At the rev-vdW-DF2 level, BH2N(C(CH3)(NCH3))(CH3)* → Me-amd* + BH2* on the Ru(10-15) surface (Me-amd: N,N'-dimethylacetamidinate) shows a r(B···N) of the scissile bond in the transition structure of 2.21 Å, a magnitude of the imaginary vibrational wavenumber at the saddle point, slab kept rigid of 234 cm⁻¹, a net Bader charge of the adsorbate at the transition state of -0.48 e and a ΔZPE‡ (forward) of -0.04 eV.